Calculated properties

At the r2SCAN level, Li2LaMg in Cmcm shows a density ρ of 2.78 g/cm³, a decomposition energy (negative if stable) of 90 meV atom⁻¹, a cohesive energy (E_coh) of 2.17 eV per atom and a DOS at the Fermi level of 0.50 per eV per atom.
At the r²SCAN+D4 level, Hg2SO4 in P2/c shows a density ρ of 7.10 g/cm³ and a decomposition energy (negative if stable) of -70 meV atom⁻¹.